Simulation summary

Within r²SCAN, cleavage along the (100) plane of tetragonal zirconium trialuminide in I4/mmm, #139 (DO₂₃, cleavage between layers d = 2.00 Å apart, Zr and Al both in the outermost layer of each face) (remark: not checked against measurements) is found to have a relaxed work of separation W_sep in the 1×1 surface cell (both surfaces combined) of 3.57 J m⁻², an unrelaxed work of separation (both surfaces combined) of 3.63 J m⁻², a maximum traction under rigid separation of 25.7 GPa, a crack opening at the maximum of the traction–separation curve of 0.67 angstrom and a rigid decohesion energy per bond crossing the cleavage plane of 0.49 eV.

Within r²SCAN+rVV10 on r²SCAN geometries, cleavage along the (10-10) plane of hexagonal molybdenum phosphide in P-6m2, #187 (isostructural with WC, split between atomic planes initially 1.87 Å apart, exposing P on one face and Mo on the opposite face) (remark: not checked against measurements; r2SCAN probably overstates the clean faces' magnetism) is found to have a relaxed work of separation W_sep in the 1×1 surface cell (both surfaces combined) of 4.76 J m⁻², an unrelaxed work of separation (both surfaces combined) of 5.74 J m⁻² and a maximum traction under rigid separation (estimated at the r2SCAN peak-traction opening) of 40.6 GPa.

Within PBEsol on rescaled r²SCAN geometries, cleavage along the (100) plane of tetragonal zirconium dioxide in P4_2/nmc, #137 (tetragonal structure, cleavage between layers 1.80 Å apart, with Zr and O in the outermost layer of each surface) (remark: not checked against measurements; may depend on the slab's thickness) is found to have a relaxed work of separation W_sep in the 1×1 surface cell (both surfaces combined) of 2.65 J m⁻².

(100) cleavage with Zr replacing Mo atoms at the fracture plane in cubic molybdenum in Im-3m, #229 (Zr areal density 2.52 nm⁻², i.e. 1 per 4 in-plane primitive cells, uncharged cell, interlayer spacing 1.58 Å at the cut) was studied in PBEsol on rescaled r²SCAN geometries (remark: not checked against measurements; may be of another magnetic state), where its relaxed work of separation W_sep (both surfaces combined) equals 6.61 J m⁻².

Within RPBE on rescaled r²SCAN geometries, brittle cleavage on a (110) plane containing an interstitial hydrogen layer in cubic niobium metal in Im-3m, #229 (H areal density 3.24 nm⁻², i.e. 1 per 4 in-plane primitive cells, uncharged cell, interlayer spacing 2.34 Å at the cut) (remark: not checked against measurements) is found to have a relaxed work of separation W_sep (both surfaces combined) of 3.62 J m⁻².

Within r²SCAN+rVV10 on r²SCAN geometries, (0001) cleavage with Al replacing Ru atoms at the fracture plane in hexagonal ruthenium metal in P6_3/mmc, #194 (Al areal density 7.9 nm⁻², i.e. 1 per 2 in-plane primitive cells, uncharged cell, interlayer spacing 2.13 Å at the cut) (remark: not checked against measurements; r2SCAN probably overstates the clean faces' magnetism) is found to have a relaxed work of separation W_sep (both surfaces combined) of 5.40 J m⁻².

(111) cleavage with Bi replacing Cu atoms at the fracture plane in cubic copper in Fm-3m, #225 (1 Bi per primitive in-plane unit cell (planar density 18.09 × 10¹⁴ cm⁻²), electrically neutral cell, fracture plane between layers originally 2.06 Å apart) was studied in RPBE on rescaled r²SCAN geometries (remark: not checked against measurements; the guests by themselves already part the crystal), where its relaxed work of separation W_sep (both surfaces combined) equals 0.578 J m⁻².

Within r²SCAN+rVV10 on r²SCAN geometries, cleavage along the (111) plane of cubic trinickel silicide in Pm-3m, #221 (L12, cleavage-plane spacing 2.00 Å, symmetric Ni/Si mixed termination) (remark: not checked against measurements; r2SCAN probably overstates the clean faces' magnetism) is found to have a relaxed work of separation W_sep in the 1×1 surface cell (both surfaces combined) of 4.95 J m⁻², an unrelaxed work of separation (both surfaces combined) of 4.98 J m⁻² and a maximum traction under rigid separation (estimated at the r2SCAN peak-traction opening) of 35.2 GPa.

Within PBEsol on rescaled r²SCAN geometries, cleavage along the (10-10) plane of hexagonal rhenium in P6_3/mmc, #194 (bulk interplanar distance at the cut d = 1.59 Å) (remark: not checked against measurements; in r2SCAN the structure is unstable, or nearly so, even before it's strained) is found to have a relaxed work of separation W_sep in the 1×1 surface cell (both surfaces combined) of 6.55 J m⁻², an unrelaxed work of separation (both surfaces combined) of 6.82 J m⁻² and a maximum traction under rigid separation (estimated at the r2SCAN peak-traction opening) of 44.0 GPa.

Cleavage along the (101) plane of tetragonal vanadium trialuminide in I4/mmm, #139 (D022 structure, cut plane spacing 0.85 Å, both fracture faces Al-terminated) was studied in r²SCAN (remark: not checked against measurements; r2SCAN probably overstates the clean faces' magnetism), where its relaxed work of separation W_sep in the 1×1 surface cell (both surfaces combined) equals 4.22 J m⁻², its unrelaxed work of separation (both surfaces combined) equals 4.29 J m⁻², its maximum traction under rigid separation equals 27.5 GPa, its crack opening at the maximum of the traction–separation curve equals 0.6 angstrom and its rigid decohesion energy per bond crossing the cleavage plane equals 0.45 eV.

Cleavage on the (210) plane of ZrC in Fm-3m (cut between atomic planes 1.05 Å apart, with Zr and C outermost on both sides) was studied in r²SCAN+rVV10 on r²SCAN geometries (remark: not checked against measurements), where its relaxed work of separation W_sep in the 1×1 surface cell (both surfaces combined) equals 5.65 J m⁻², its unrelaxed work of separation (both surfaces combined) equals 6.63 J m⁻² and its maximum traction under rigid separation (estimated at the r2SCAN peak-traction opening) equals 38.5 GPa.

Within RPBE on rescaled r²SCAN geometries, (111) cleavage with V replacing Ir atoms at the fracture plane in cubic iridium in Fm-3m, #225 (V areal density 3.91 nm⁻², i.e. 1 per 4 in-plane primitive cells, uncharged cell, interlayer spacing 2.22 Å at the cut) (remark: not checked against measurements; may be of another magnetic state) is found to have a relaxed work of separation W_sep (both surfaces combined) of 4.49 J m⁻².

Within PBEsol on rescaled r²SCAN geometries, cleavage along the (01-12) plane of trigonal silicon dioxide in P3_121, #152 (α-quartz, cut through a 0.23 Å interplanar gap, terminations O and Si) (remark: not checked against measurements; a lower magnetic state may have been missed; may depend on the slab's thickness; the slab may have begun to change phase, so it may depend on the thickness; the clean faces are a reconstruction, which may need heat to form; the indices depend on the axes' setting, which may be turned 180° about c from the usual one) is found to have a relaxed work of separation W_sep in the 1×1 surface cell (both surfaces combined) of 2.31 J m⁻².

Within PBEsol on rescaled r²SCAN geometries, cleavage on the (101) plane of TaAl3 in I4/mmm (D022 structure, cut between atomic planes 0.87 Å apart, with Al outermost on both sides) (remark: not checked against measurements; may be of another magnetic state) is found to have a relaxed work of separation W_sep in the 1×1 surface cell (both surfaces combined) of 4.62 J m⁻², an unrelaxed work of separation (both surfaces combined) of 4.70 J m⁻² and a maximum traction under rigid separation (estimated at the r2SCAN peak-traction opening) of 26.7 GPa.

Cleavage along the (0001) plane of hexagonal aluminum nitride in P6_3mc, #186 (wurtzite, cleaved between planes 1.90 Å apart, Al-terminated on one face and N-terminated on the other) was studied in PBEsol on rescaled r²SCAN geometries (remark: not checked against measurements; may depend on the slab's thickness), where its relaxed work of separation W_sep in the 1×1 surface cell (both surfaces combined) equals 7.20 J m⁻² and its unrelaxed work of separation (both surfaces combined) equals 7.70 J m⁻².

Cleavage on the (110) plane of BN in F-43m (cut between atomic planes 1.28 Å apart, with B and N outermost on both sides, reconstructed in a cell of 2.55 × 7.22 Å) was studied in HSE06 on r²SCAN geometries (remark: not checked against measurements), where its relaxed cleavage energy (sum over both faces, most stable structure found in r2SCAN) equals 5.95 J m⁻².